Crystal; Case; Theory; Remark; Reaction enthalpy at 298 K [eV]
the reaction Ru(Me-amd)2(CO)2(g) + 10/3 O3(g) → Ru(s) + 6 CO2(g) + 4 HCN(g) + 7 H2(g); Me-amd: N,N'-dimethylacetamidinate; ωB97M-V with measured sublimation enthalpies; this method missed its lab check; -21.95
MoF6(g) + 3 SiH4(g) → Mo(s) + 3 SiF2(g) + 6 H2(g); -; ωB97M-V with measured sublimation enthalpies; this method missed its lab check; -4.21
reaction W(CH3)6(g) + (CH3)2NNH2(g) → W(s) + CH3NCH2(g) + HCN(g) + 5 CH4(g); -; CCSD(T) with measured sublimation enthalpies; -; -5.27
the reaction Rh(C2H4)2Cp(g) + 1/2 CH3OH(g) → Rh(s) + CpH(g) + 2 C2H4(g) + 1/2 HCHO(g); -; ωB97M(2) with measured sublimation enthalpies; the same calculation in ωB97M-V missed its lab check; 0.95
overall reaction 5 Ti(CH3)Cl3(g) + 18 SiH4(g) → Ti5Si3(s) + 15 SiH3Cl(g) + 11 H2(g) + 5 CH4(g); -; ωB97M-V with measured sublimation enthalpies and rev-vdW-DF2's formation energy of the solid; this method missed its lab check; -7.67
reaction NiCp2(g) + 25/2 O2(g) → Ni(s) + 10 CO2(g) + 5 H2O(g); -; ωB97M(2) with measured sublimation enthalpies; the same calculation in ωB97M-V missed its lab check; -55.01
reaction Mo(C6H6)2(g) + 2 SiH3CH3(g) → MoSi2(s) + 7 C2H2(g) + 5 H2(g), per Mo(C6H6)2 consumed; -; CCSD(T) with measured sublimation enthalpies and rev-vdW-DF2's formation energy of the solid; -; 12.45
reaction Co(acac)3(g) + 2 SiHCl3(g) + 21/2 H2(g) → CoSi2(s) + 2 CH3CCH(g) + 9/2 C2H4(g) + 6 HCl(g) + 6 H2O(g); acac: acetylacetonate; ωB97M(2) with measured sublimation enthalpies and rev-vdW-DF2's formation energy of the solid; the same calculation in ωB97M-V missed its lab check; 7.13